Calculated properties

(1 0 0)-oriented Ag2 Co1 Cu1 surface (Ama2), 4.3 Å thick film by GGA-PBEsol => density of states within about 0.2 eV of the Fermi level 0.999 states/eV per atom, spin polarisation near the Fermi level -74.83 %, largest spin moment on one atom 1.690 μB
Mo1 Si6 Ta2 (C222) by GGA-PBEsol => density of states within about 0.2 eV of the Fermi level 0.309 states/eV per atom, shear modulus (Hill average) 153.6 GPa, Young's modulus (Hill average) 368.7 GPa, Poisson's ratio (Hill average) 0.200, longitudinal speed of sound in a polycrystal 7.035 km/s, transverse speed of sound in a polycrystal 4.306 km/s
L12 HfRh3 by PW91 => density of states within about 0.2 eV of the Fermi level 0.903 states/eV per atom, mean Fermi velocity 4.230 10⁵ m/s
(1 1 0)-oriented ordered Zr0.5Ti0.5N surface (P4/mmm), 4.5 Å thick film by rVV10 => density of states within about 0.2 eV of the Fermi level 0.612 states/eV per atom
(1 0 0)-oriented B1 N2 Sc1 surface (C2/m), 10.1 Å thick film by BLYP => density of states within about 0.2 eV of the Fermi level 0.154 states/eV per atom
NbBiCl (P3m1), sheet, 2 layers by r²SCAN => density of states within about 0.2 eV of the Fermi level 0.511 states/eV per atom
ordered NiP0.5As0.5 (P-6m2) by LDA => density of states within about 0.2 eV of the Fermi level 0.499 states/eV per atom, mean Fermi velocity 5.596 10⁵ m/s
2H-TaS2 (P63/mmc), sheet, 1 layer by LDA => density of states within about 0.2 eV of the Fermi level 0.728 states/eV per atom
(1 1 1)-oriented L12 Pd3Fe surface, 11.0 Å thick film by GGA-PBE (remark: doubtful) => density of states within about 0.2 eV of the Fermi level 0.904 states/eV per atom, spin polarisation near the Fermi level -39.83 %
ZnBi (Pbca), (001) surface, 12.4 Å film by GGA-PBEsol => density of states within about 0.2 eV of the Fermi level 0.192 states/eV per atom
(1 0 0)-oriented Ge1 Hf1 Si3 Ti1 surface (C2), 4.3 Å thick film by r²SCAN => density of states within about 0.2 eV of the Fermi level 0.487 states/eV per atom
Ag3 In1, (111)-oriented slab, thickness of about 10 Å, with substitution of the outermost In by Bi by GGA-PBE (remark: doubtful) => density of states within about 0.2 eV of the Fermi level 0.313 states/eV per atom